Computed values

According to HSE12s, the (0001) surface of TiPt2Al4 [R-3m] (13.8 Å film) has a work function of 4.20 eV.